SevenNet-l3i5+D3(BJ) (machine-learned potential) gives a neutral Mg vacancy (site 2 of 2) in Mg4ZnO5 [R-3m] (40-atom cell, from the pure elements) an energy of formation of 7.56 eV.
LDA predicts that an isolated sheet of In₅GaSe₅S [Cm] (2 layers) has a conduction-band effective mass of 0.15 m₀.
HSE06@PBE gives a sheet of MgZnI4 [P2/m] (2 layers) a conduction band minimum below the vacuum level of 3.87 eV.
r2SCAN predicts that the neutral V_{N} defect (next to 3 Al and 1 In) in InAl₂N₃ [Cmc2₁] (24-atom cell) has an average outward movement of the atoms coordinating the defect site of -0.005 Å and a maximum host-atom displacement of 0.190 Å.